Compound; Case; Theory; Remark; ⁹¹Zr quadrupole coupling constant CQ [MHz]
monoclinic ZrO2; Co_{Zr} center, charge +1, spin 2, about C1 symmetry, nucleus: Zr with 7 O at 2.04 to 2.28 Å, 3.15 Å from the atom with the most spin; PBEsol on HSE06 geometries; "not checked against measurements; a lower, rearranged state exists; the ground state is unsure; another electronic state than HSE06's"; -27.3